monoclinic C₇H₄F₂Se (P2₁/m), at 1 GPa by HSE06+D3 → V/N 12.6 Å³/atom
hexagonal Ag1 Mn1 S2 (P6₃/mmc) by rMS-RPBEl → V/N 18.0 Å³/atom
NaInHfF6 (P312) by DFT (r2SCAN) → V/N 18.0 Å³/atom
tetragonal Hf1 N8 Si5 (I-4), +3% biaxial strain in the (001) plane by PET-OMat-S (machine-learned potential) → V/N 10.9 Å³/atom